Computed values

r2SCAN run on AgAsS (Pnma), at 300 K finished: median mean free path of heat-carrying phonons = 7.7 nm, thermal-conductivity-weighted median phonon group velocity = 1.6 km s⁻¹, median phonon lifetime (heat-carrying modes) = 4.9 ps
r2SCAN run on InZn2AgS4 (I-42m), at a temperature of 300 K finished: median mean free path of heat-carrying phonons = 51 nm, thermal-conductivity-weighted median phonon group velocity = 1.9 km s⁻¹, median phonon lifetime (heat-carrying modes) = 26 ps
r2SCAN+U run on FeK3O3 (C2/m), at a temperature of 300 K finished: median mean free path of heat-carrying phonons = 7.2 nm, thermal-conductivity-weighted median phonon group velocity = 2.6 km s⁻¹, median phonon lifetime (heat-carrying modes) = 2.7 ps
r2SCAN+rVV10 run on Al2MgTe2Se2 (P1), at a temperature of 300 K finished: median mean free path of heat-carrying phonons = 85 nm, thermal-conductivity-weighted median phonon group velocity = 2.0 km s⁻¹, median phonon lifetime (heat-carrying modes) = 38 ps
r2SCAN+rVV10 run on Rb2PtTe2 (Immm), at 300 K finished: median mean free path of heat-carrying phonons = 21 nm, thermal-conductivity-weighted median phonon group velocity = 1.7 km s⁻¹, median phonon lifetime (heat-carrying modes) = 11 ps
r2SCAN run on PtMg2Ag3O6 (C2/m), at a temperature of 300 K finished: median mean free path of heat-carrying phonons = 96 nm, thermal-conductivity-weighted median phonon group velocity = 2.9 km s⁻¹, median phonon lifetime (heat-carrying modes) = 32 ps
r2SCAN+rVV10 run on KTlHgSnTe4 (I222), at 300 K finished: median mean free path of heat-carrying phonons = 14 nm, thermal-conductivity-weighted median phonon group velocity = 1.2 km s⁻¹, median phonon lifetime (heat-carrying modes) = 8.9 ps
r2SCAN+rVV10 run on InSbTe2 (R3m), at a temperature of 300 K finished: median mean free path of heat-carrying phonons = 4.6 nm, thermal-conductivity-weighted median phonon group velocity = 1.3 km s⁻¹, median phonon lifetime (heat-carrying modes) = 4.2 ps
r2SCAN run on BaB4S7 (Pmn21), at a temperature of 600 K finished: median mean free path of heat-carrying phonons = 28 nm, thermal-conductivity-weighted median phonon group velocity = 3.0 km s⁻¹, median phonon lifetime (heat-carrying modes) = 9.0 ps
r2SCAN+rVV10 run on Pd3K2Se4 (Fddd), at a temperature of 300 K finished: median mean free path of heat-carrying phonons = 11 nm, thermal-conductivity-weighted median phonon group velocity = 1.4 km s⁻¹, median phonon lifetime (heat-carrying modes) = 7.5 ps
r2SCAN+rVV10 run on InCdPSe (R3m), at a temperature of 300 K finished: median mean free path of heat-carrying phonons = 130 nm, thermal-conductivity-weighted median phonon group velocity = 2.0 km s⁻¹, median phonon lifetime (heat-carrying modes) = 66 ps
r2SCAN run on ordered Mg0.5Zn0.5S (P3m1), at a temperature of 300 K finished: median mean free path of heat-carrying phonons = 130 nm, thermal-conductivity-weighted median phonon group velocity = 2.7 km s⁻¹, median phonon lifetime (heat-carrying modes) = 42 ps